Simulation summary

| formula | system | theory | remark | Bader partial charge on the silver atom [e] | total Bader charge on the ligands [e] | outward shift of the Ag atom [Å] | shortest Ag–surface bond length [Å] | number of remaining Ag–surface bonds |
|---|---|---|---|---|---|---|---|---|
| AgCl(100) surface | top Ag atom (originally bonded to 4 Cl) carrying 1 PMe3, 1.81 nm² surface cell | r2SCAN+rVV10 | the whole slab distorted, so it may not be the real surface | 0.42 | 0.33 | 0.23 | 2.50 | 1 |